At the rev-vdW-DF2 level, the reaction Cu(acac)2* + H* → Cu(acac)* + Hacac* on Al/Cu-terminated η2-CuAl(001) (axes b < c < a) (Hacac: acetylacetone (enol), acac: acetylacetonate) (remark: this method puts whole depositions too far uphill) shows a ΔE_rxn (species adsorbed separately) of -0.94 eV.
At the optB88-vdW//rev-vdW-DF2 level, CHCCHCHCCH2C(ads) → CHCCHCHC(ads) + CH2C(ads) on Ir(100) (remark: not checked against measurements) shows a ΔE_rxn (species adsorbed separately) of 0.26 eV.